Simulation summary

Formula & Symmetry & Case & Functional & d$_{min}$(C-Ni) [Å] & off-center displacement of C [Å] \\
\hline
AlNi & Pm$\bar{3}$m, No. 221 & Ti-C pair (Ti on Al's site and C off-centre on a vacant Ni site), CsCl type structure, 108-site supercell, 4.54 Å apart, on lattice sites 4.75 Å apart, sharing no host neighbours, C beside 1 Ni and 4 Al & DFT-r2SCAN & 1.95 & 1.14 \\